{"formula": "4H hexagonal Ag", "case": "uniaxial strain ε = -3% along [0001]", "xc": "MACE-MPA-0 (machine-learned potential)", "strain energy [meV per atom]": 5.802, "applied uniaxial stress (σ > 0 for tension) [GPa]": -3.434}
{"formula": "monoclinic NaCrHfTe4", "sg": "Cm, monoclinic", "case": "FM ordering", "xc": "r²SCAN+rVV10", "computed E_gap [eV]": 0.27}
{"formula": "LaFeCuAl5", "sg": "Imm2", "xc": "MACE-MPA-0 (machine-learned potential)", "formation energy from the elements [eV/atom]": -0.40}
{"formula": "rhombohedral In2B3NSb4", "sg": "R3m, rhombohedral", "xc": "PBEsol", "computed E_gap [eV]": 0.00}